PBEsol run on molybdenum (Mo) (Im3̄m, cubic), Sc_Mo at the 1/2⟨111⟩ screw dislocation, Burgers vector 1/2⟨111⟩, line along ⟨111⟩, one defect per 8.1 Å of line (remark: the same calculation in r2SCAN missed its lab check in other metals) finished: binding energy to the dislocation (positive if they attract) = 0.13 eV